Calculated properties

| formula | space group | system | method | remark | result |
|---|---|---|---|---|---|
| 2H-aluminium nitride | - | complex formed by a substitutional Li impurity at the Al site and a substitutional Mg impurity at the Al site (LiAl–MgAl), charge -1, spin 1, about Cs symmetry, nucleus: Al with 4 N at 1.85 to 1.91 Å, 1.85 Å from the atom with the most spin, mean of 2 alike | HSE06 | - | quadrupole coupling eQVzz/h of ²⁷Al 4.40 MHz; field-gradient asymmetry η 0.41; net spin on the atom (in its Voronoi cell) -0.001 electrons; net s spin on the atom (in its PAW sphere) -0.003 electrons; net p spin on the atom (in its PAW sphere) -0.005 electrons; net d spin on the atom (in its PAW sphere) 0.004 electrons |
| polar orthorhombic Hf0.5Zr0.5O2 (space group 29) with cation-site Er at 6.25% and compensating O vacancies on 1.56% of the O sublattice | - | (001) film at 0% biaxial strain, one quasi-random Hf15Zr15Er2O63 cell, lowest unconstrained path found for polarization reversal in 32 formula units | r2SCAN+rVV10 | 4f levels left out | volume per cation site (at the transition state) 33.93 Å³; calculated band gap (at the transition state) 4.10 eV |
| HfZrO4 | Pc | N on O's site next to W on Hf's site, polar orthorhombic phase, Hf and Zr in alternate (001) planes, charge +3, on the O site with 2 Hf at 2.04 to 2.13 Å and 1 Zr at 2.17 Å | r2SCAN | such values missed their lab check | initial-state O 1s binding-energy shift from the perfect crystal (one atom 1.6 Å from the defect's centre) 3.18 eV; initial-state O 1s binding-energy shift from the perfect crystal (one atom 2.2 Å from the defect's centre, the 3rd highest in value of 3 sorts there) 0.92 eV; initial-state O 1s binding-energy shift from the perfect crystal (one atom 2.2 Å from the defect's centre, the 2nd highest in value of 3 sorts there) 0.98 eV; initial-state O 1s binding-energy shift from the perfect crystal (one atom 2.2 Å from the defect's centre, the highest in value of 3 sorts there) 1.16 eV; initial-state O 1s binding-energy shift from the perfect crystal (one atom 2.6 Å from the defect's centre) 1.35 eV; initial-state O 1s binding-energy shift from the perfect crystal (one atom 2.8 Å from the defect's centre) 1.17 eV |
| α-quartz SiO2 | P3221 | Ga on Si's site next to interstitial Na, in its lowest form at each charge | r2SCAN | not checked against measurements | relaxation volume (charge +1, Fermi level at the valence band top) 22.0 Å³; relaxation volume (charge +1, Fermi level at the conduction band bottom) 36.9 Å³ |
| a 3-atom Co cluster on bare monoclinic WO3(001) | - | lowest form found, unreacted with the surface | r2SCAN+rVV10 | this method missed its lab check; may include a change of the surface itself | binding energy per atom against free atoms (positive if bound) 3.68 eV |
| diamond cubic elemental silicon | - | complex formed by a substitutional Au atom and a substitutional S atom (AuSi–SSi), charge +1, spin 1, about C3v symmetry, nucleus: S with 3 Si at 2.32 Å and 1 Au at 2.71 Å, part of the defect, 2.71 Å from the atom with the most spin | HSE06 | the ground state is unsure; the isotropic part lacks core polarization | principal ³³S hyperfine value (smallest in size) -1.62 MHz; principal ³³S hyperfine value (middle in size) -1.62 MHz; principal ³³S hyperfine value (largest in size) -2.98 MHz |
| the reaction Ru(dmbd)(CO)3* + O* → Ru(CO)3* + CH3C(CH2)C(CH3)CH2O* on Ru(10-15) precovered with 5.9 O per nm² | - | 1.69 nm² cell, dmbd: 2,3-dimethylbutadiene | harmonic transition-state theory on optB88-vdW//rev-vdW-DF2 | the same calculation in rev-vdW-DF2 missed its lab check on clean surfaces' barriers; the layer rearranges into a higher form than its reference, and a lower one may exist; the search may have missed a lower arrangement of the layer; only an estimate, as no saddle converged; may be too fast, as any rise to the separated fragments isn't counted | log10 of the forward rate constant in s⁻¹ (200 °C, per site at unit coverages) -3.4; log10 of the forward rate constant in s⁻¹ (300 °C, per site at unit coverages) 0.2; log10 of the forward rate constant in s⁻¹ (400 °C, per site at unit coverages) 2.7 |
| amorphous oxide with a metal composition of In:Ga:Zn = 2:3:1 | - | O atom (bonded to 3 In; to 3 In and 1 Zn without the defect; 3.38 Å from the defect) at an O vacancy with one H 2.9 Å away (charge -1; as H on metal; the missing O was bonded to 2 In and 2 Ga; the metals nearest to the vacant site are Zn at 0.9 Å, In at 2.2 Å, In at 2.4 Å, Ga at 2.6 Å and Zn at 3.4 Å) | LAK on r2SCAN geometries | such values missed their lab check; a learned potential made the glass; metals trap two of the electrons, and in HSE06 such forms are almost never as stable as charge +1 | quadrupole coupling C_Q of ¹⁷O 5.47 MHz |
| α-gallium sesquioxide | - | substitutional vanadium impurity at the Ga site | HSE06 | less sure for a partly filled d or f shell; a charge may not be stable; the host's gap may be too narrow; this method missed its lab check | transition level above valence band (0/-1) 4.62 eV; transition level below conduction band (0/-1) 0.02 eV |
| reaction of H3PO4 with Ga(OH)2(H2O)–PH2 (model compound for GaP) that cleaves the Ga–P linkage in aqueous solution | - | 4 further explicit waters, etchant at 1 mol/L, a path on which the metal first binds the new group | ωB97M-V/C-PCM//B3LYP-D4 | this method missed its lab check; in ωB97M-V/SMD it lies below a neighboring minimum, so is no barrier from that side; includes the metal's uptake of water; the metal may hold too few waters | Gibbs energy of the third transition state relative to the separated reactants (Ga-P breaks, 25 °C) -29.6 kJ/mol |
| cubic indium monophosphide | No. 216 | substitutional Ga impurity at the P site (GaP), charge 0, spin 1, about C3v symmetry, nucleus: In with 1 Ga at 2.54 Å and 3 P at 2.57 Å, 2.54 Å from the atom with the most spin | DD-PBE0 on HSE06 geometries | the ground state is unsure; the isotropic part lacks core polarization | isotropic ¹¹⁵In hyperfine coupling a -109 MHz; axial ¹¹⁵In hyperfine coupling b (A∥ = a + 2b) -1.21 MHz |
| amorphous oxide with a metal composition of In:Ga:Zn = 1:2:1 | - | O atom (neighbours Ga at 1.89 Å (which has 5 O), Ga at 1.89 Å (5 O), Zn at 1.98 Å (4 O)), defect-free, quenched sample 8, 1 eV broadening, energy scale calibrated to ZnO's measured peak | LAK with a full core hole on r2SCAN geometries | not checked against measurements; a learned potential made the glass | peak cross-section of the O K-edge absorption (the only peak) 1.34 Mb |
| H diffusion along the coincidence interface of Rh(111) with two sheets of graphene | - | matched at 13:16 surface cells, rotated by 13.9°, graphene strained by -1.6% and -1.6% | rev-vdW-DF2 | the same calculation in r2SCAN missed its lab check; an idealized interface | segregation energy from its most stable site in bulk Rh (negative if bound) -0.76 eV |
| chlorinated rutile TiO2(110), with 2.6 terminal Cl and 2.6 bridging Cl per nm² | - | recoil ejection of O from the surface, kick along the outward normal to the O atom, which has 2 O-Ti bonds to the surface and lies 1.26 Å below the highest atom, 1.15 nm² cell at 0 K, one trajectory after a recoil of 8.582 eV | r2SCAN molecular dynamics | - | magnetic moment within the O's atomic spheres (at 5.53 fs) 0.00 μB; magnetic moment within the O's atomic spheres (at 12.59 fs) 0.84 μB; magnetic moment within the O's atomic spheres (at 22.21 fs) 1.02 μB; magnetic moment within the O's atomic spheres (at 33.07 fs) 1.23 μB; magnetic moment within the O's atomic spheres (at 50.27 fs) 1.42 μB |
| MoCl4_ad on the Si termination of tetragonal MoSi2(112) already bearing H adatoms at an areal density of 7.3 nm⁻² | - | 1.24 nm² cell | RPBE//rev-vdW-DF2 | the same calculation in rev-vdW-DF2 missed its lab check on clean surfaces; it may split as it lands | change in adsorption energy from the clean surface (positive if weaker) 0.79 eV |
| pristine (-111) facet of m-ZrO2 | - | Si atom (bonded to 3 H and N, and to O of the surface) of intact adsorbed SiH3(NiPr2), coverage 0.75 per nm² | r2SCAN ΔSCF on r2SCAN+rVV10 geometries | its lab check passed, but had no case like this | core-level Si 2p3/2 binding energy (from the vacuum level of the adsorbate-free surface, calibrated to one measured line) 105.87 eV |
| amorphous Ga-Zn oxide (Ga:Zn = 1:2) | - | Ga atom (bonded to 4 O at 1.83 to 1.87 Å) (the highest in coupling of 3 such), defect-free, quenched sample 5 | HSE06 on r2SCAN geometries | such values missed their lab check; a learned potential made the glass | quadrupole coupling C_Q of ⁷¹Ga 16.7 MHz |
| dissociation of [Hg(C5H7O2)(H2O)3]⁺ into [Hg(C5H7O2)(OH)(H2O)], H2O and H⁺ in water | - | ligand, in any protonation state: acetylacetonate | ωB97M-V/SMD//B3LYP-D4 with 12 explicit outer waters | this method missed its lab check; the method's mean absolute error on like measurements is 1.6 log units | pKa at 25 °C 4.4; standard Gibbs energy of reaction at 25 °C 25.1 kJ/mol |
| zinc-blende Si0.5Ge0.5 | No. 216 | substitutional Fe impurity at the Si site (FeSi), an ordered alloy, in its lowest form at each charge | DD-r2SCAN | the spin is unsure; not checked against measurements | transition level above valence band (0/-1) 0.23 eV; pressure coefficient of the transition level's height above the valence band (0/-1) 4 meV/GPa; pressure coefficient of the transition level's depth below the conduction band (0/-1) -21 meV/GPa |
| amorphous oxide with a metal composition of In:Ga:Zn = 5:1:3 | - | O atom (bonded to 1 In, 1 Ga and 2 Zn at 1.93 to 2.27 Å), defect-free, quenched sample 5 | HSE06 on r2SCAN geometries | such values missed their lab check; a learned potential made the glass | quadrupole coupling C_Q of ¹⁷O 2.25 MHz |
| the aqueous cleavage of the Si-C bond of SiF3-CH2F (a cluster model of a low-k film, as made or after a plasma) by HF2⁻ | - | 3 further explicit waters, etchant at 1 mol/L, associative path | LC-ωPBE-D3(BJ)/SMD//B3LYP-D4 | this method missed its lab check; the change with temperature is unreliable | log10 of the Eyring rate per bond in s⁻¹ (80 °C, 1 mol/L of etchant) -2.3 |
| amorphous In-Zn oxide (In:Zn = 1:2) | - | O atom (bonded to 2 In and 2 Zn; to 2 In and 1 Zn without the defect; 3.90 Å from the defect) at an O vacancy holding two H (charge 0; as two H on metals; the missing O was bonded to 2 In and 1 Zn; nearest metals Zn at 1.8 Å, In at 1.9 Å, In at 2.4 Å, In at 3.1 Å and Zn at 3.6 Å) | HSE06 on r2SCAN geometries | such values missed their lab check; a learned potential made the glass | quadrupole coupling C_Q of ¹⁷O 3.02 MHz |
| gaseous CrCpF | - | name: (cyclopentadienyl)fluorochromium | binary-encounter-Bethe (BEB) theory on Hartree-Fock orbitals with an ωB97M-V threshold | not checked against measurements | total electron-impact ionization cross section at 50 eV 13.0 Å²; total electron-impact ionization cross section at 70 eV 14.1 Å²; total electron-impact ionization cross section at 100 eV 14.2 Å²; total electron-impact ionization cross section at 200 eV 11.8 Å²; total electron-impact ionization cross section at 500 eV 7.27 Å²; total electron-impact ionization cross section at 1000 eV 4.51 Å² |
| alpha-gallium mononitride | - | complex formed by a substitutional Ge impurity at the Ga site and a vacancy on the Ga sublattice (GeGa–VGa), net spin 3 μB at charge +1 and 2 μB at charge 0 | HISS + one-dimensional multiphonon theory with HSE06 coupling | the spin is unsure; such values missed their lab check badly, and real capture can be far faster | direct multiphonon capture cross-section at 300 K (hole capture at charge 0) 7.7e-17 cm² |
| amorphous Ga-Zn oxide (Ga:Zn = 2:1) | - | Ga atom (bonded to 4 O at 1.86 to 1.91 Å), defect-free, quenched sample 6 | HSE06 on r2SCAN geometries | such values missed their lab check; a learned potential made the glass | quadrupole coupling C_Q of ⁷¹Ga -19.5 MHz |
| amorphous oxide with a metal composition of In:Ga:Zn = 3:2:1 | - | In atom (bonded to 6 O; 3.44 Å from the defect) at an O vacancy holding two H (charge 0; as two H on metals; the missing O was bonded to 2 In and 2 Ga; nearest metals Ga at 1.6 Å, Ga at 1.9 Å, In at 2.9 Å, In at 3.4 Å and In at 3.5 Å) | HSE06 on r2SCAN geometries | such values missed their lab check, which had only other elements; a learned potential made the glass; includes a lasting rearrangement of the glass | quadrupole coupling C_Q of ¹¹⁵In -121 MHz |
| reaction Rh(MeCp)(chd)* → Rh(cyclo[C(CH2)CHCHCHCH])(chd)* + H* on Rh(111) precovered with 5.7 NH per nm² | - | 1.57 nm² cell, chd: 1,3-cyclohexadiene | harmonic transition-state theory on RPBE//rev-vdW-DF2 | the barrier may be far too high, as the path may not begin at the reactant's lowest pose; any barrier to entering the layer is left out; may be too fast, as any rise to the separated fragments isn't counted | log10 of the reaction probability per collision from the gas (300 °C, if the layer doesn't block it) -24.1 |
| CH3O adsorbed on Mo(321) precovered with 5.4 I per nm² | - | 1.11 nm² cell | r2SCAN+rVV10//rev-vdW-DF2 | the same calculation in rev-vdW-DF2 missed its lab check on clean surfaces | formation energy (against CH4(g), H2O(g) and H2(g)) -0.11 eV; change in adsorption energy from the clean surface (positive if weaker) 0.78 eV |
| gaseous SbCl2(NiPr2)⁺ | - | doublet, cation of: dichloro(diisopropylamido)antimony | ωB97X-D3(BJ) | the ion is at best metastable | zero-point energy 5.397 eV |
| bilayer of GaSe-type GaInTe2 (Te-Ga-In-Te from the bottom) on GaSe-type GaInTe2 (Te-In-Ga-Te from the bottom) sliding from AbbA BccB to AbbA CaaC stacking | - | sites lettered from the bottom, anions in capitals | rev-vdW-DF2 | not checked against measurements; sensitive to the choice of valence shells | interlayer binding energy 15.53 meV/Å²; sliding barrier 23.67 meV per unit cell; sliding barrier per area 1.546 meV/Å²; peak interlayer shear stress 321 MPa |
| gaseous TaCl5(NHMe2) | - | name: pentachloro(dimethylamine)tantalum | G0W0@ωB97X-D3(BJ)//ωB97X-D3(BJ) | not checked against measurements | binding energy of occupied level 7 (counted from the highest, with levels of like energy grouped) 13.4 eV; binding energy of occupied level 8 (counted from the highest, with levels of like energy grouped) 13.9 eV; binding energy of occupied level 9 (counted from the highest, with levels of like energy grouped) 14.2 eV; binding energy of occupied level 10 (counted from the highest, with levels of like energy grouped) 14.5 eV; binding energy of occupied level 11 (counted from the highest, with levels of like energy grouped) 14.5 eV; binding energy of occupied level 12 (counted from the highest, with levels of like energy grouped) 15.1 eV |
| Ni2Si | Pnma | Co2Si-type structure, axes b < a < c, in shear on (101) along [010], other stresses relaxed | r2SCAN | - | true shear stress (at 19.2% shear strain) 9.39 GPa; true shear stress (at 21% shear strain) 8.91 GPa |